Ni$_{5}$Pd$_{3}$Cu$_{4}$Sn$_{4}$ (Pmmm) / DFT-r2SCAN / theoretical band gap E$_{g}$: 0.00 eV